Calculated properties

With r2SCAN+U, we obtain for orthorhombic calcium ferrate(IV) (Imma) a calculated energy gap for the semiconducting spin direction of 1.40 eV.
With r2SCAN+U, we obtain for KMg4Mn6O15 (Im-3m) a calculated energy gap for the semiconducting spin direction of 4.19 eV.
With r²SCAN, we obtain for cubic Cd₃NaK₄F₁₂ (Im-3m) a calculated energy gap for the semiconducting spin direction of 4.99 eV.
Calculations on RbAm2Cl6 (P-31m) with r2SCAN+rVV10 yield a calculated energy gap for the semiconducting spin direction of 6.18 eV.
With r²SCAN, we obtain for monoclinic Al₂₄Zn₃O₄₀ (Cm) a calculated energy gap for the semiconducting spin direction of 5.19 eV.
Calculations on trigonal PtCuSbO₆ (P-31c) with r²SCAN yield a calculated energy gap for the semiconducting spin direction of 2.68 eV.
With r2SCAN+rVV10, we obtain for monoclinic PaCr₂Na₃Te₆ (C2/m) a calculated energy gap for the semiconducting spin direction of 1.86 eV.
With r2SCAN+U, we obtain for monoclinic Ce₂LiCl₆ (P2₁/c) a calculated energy gap for the semiconducting spin direction of 5.76 eV.
Calculations on K3NaMn2Cl9 (P-3m1) with r2SCAN+U+rVV10 yield a calculated energy gap for the semiconducting spin direction of 4.32 eV.
Calculations on cubic TcPu₂H₆ (Fm-3m) with r²SCAN yield a calculated energy gap for the semiconducting spin direction of 2.15 eV.
With r2SCAN+U, we obtain for trigonal AlNi₃O₆ (P-3m1) a calculated energy gap for the semiconducting spin direction of 3.04 eV.
With r2SCAN+U, we obtain for cubic RuNiBa₂O₆ (Fm-3m) a calculated energy gap for the semiconducting spin direction of 1.37 eV.
With r²SCAN, we obtain for tetragonal americium(III) oxychloride (P4/nmm) a calculated energy gap for the semiconducting spin direction of 4.44 eV.
Calculations on triclinic Pd₂HgKF₈ (P-1) with r²SCAN yield a calculated energy gap for the semiconducting spin direction of 2.09 eV.
Calculations on triclinic FeNi₃Ac₄O₁₂ (P-1) with r2SCAN+U yield a calculated energy gap for the semiconducting spin direction of 2.58 eV.
With r2SCAN+U, we obtain for triclinic Ti₃Mn₅Ca₇SrO₂₃ (P1) a calculated energy gap for the semiconducting spin direction of 2.80 eV.